Calculated properties

(10-10)-oriented Ga1 In1 S3 surface (No. 155), 5.6 Å film | DFT-PBE | mean distance to the nearest neighbour: 2.314 Å | distance between the film's outermost nuclei: 6.602 Å | shortest distance between two atoms: 2.152 Å
I3 In2 Tl1, isolated sheet | DFT-PBE | mean distance to the nearest neighbour: 3.266 Å | height between the outermost atoms: 3.438 Å | lattice constant a: 7.027 Å | lattice constant b: 21.05 Å | mean distance from In to its 5 nearest neighbours: 3.457 Å | mean distance from Tl to its 5 nearest neighbours: 3.482 Å
Hf1 Se6 Zr2 (No. 148), isolated sheet, 2 layers | PBE+D3(BJ) | mean distance to the nearest neighbour: 2.673 Å | height between the outermost atoms: 9.263 Å | mean spacing of the layers: 6.075 Å
(0 1 0)-oriented lithium cuprate surface (No. 71), 5.4 Å film | DFT (LDA) | mean distance to the nearest neighbour: 1.867 Å | distance between the film's outermost nuclei: 3.727 Å | shortest distance between two atoms: 1.826 Å
GaAlAsBi (R3m), (11-20) surface, 6.3 Å film | DFT (LDA) | mean distance to the nearest neighbour: 2.510 Å | distance between the film's outermost nuclei: 5.035 Å | shortest distance between two atoms: 2.422 Å
AlSb (F-43m), (110) surface, 6.5 Å film | DFT-PBEsol | mean distance to the nearest neighbour: 2.661 Å | distance between the film's outermost nuclei: 4.880 Å | shortest distance between two atoms: 2.653 Å
NaBi3 (P63/mmc), (0001) surface, 5.6 Å film | DFT-PBEsol | mean distance to the nearest neighbour: 3.332 Å | distance between the film's outermost nuclei: 3.450 Å | shortest distance between two atoms: 3.273 Å
S1 Se3 Te2 Ti3, isolated sheet | DFT (LDA) | mean distance to the nearest neighbour: 2.498 Å | height between the outermost atoms: 3.323 Å | lattice constant a: 6.013 Å | mean distance from S to its 3 nearest neighbours: 2.383 Å | mean distance from Te to its 3 nearest neighbours: 2.748 Å
gallium phosphide, (110) thin film, about 12 Å thick, with Sb for the outermost P | DFT-PBE | mean distance to the nearest neighbour: 2.396 Å | height between the outermost atoms: 10.97 Å | distance from a replaced site to the nearest atom of the rest of the film: 2.570 Å
(0001)-oriented C40 tantalum digermanide surface, 4.5 Å film | DFT-PBEsol | mean distance to the nearest neighbour: 2.630 Å | distance between the film's outermost nuclei: 2.516 Å | shortest distance between two atoms: 2.630 Å
S1 Se1 Ta1 (No. 160), isolated sheet, 2 layers | PBE+D3(BJ) | mean distance to the nearest neighbour: 2.510 Å | height between the outermost atoms: 9.202 Å | mean spacing of the layers: 5.907 Å
palladium, (001) thin film, about 10 Å thick, with Cu for the outermost Pd | DFT-PBE | mean distance to the nearest neighbour: 2.635 Å | height between the outermost atoms: 7.400 Å | distance from a replaced site to the nearest atom of the rest of the film: 2.598 Å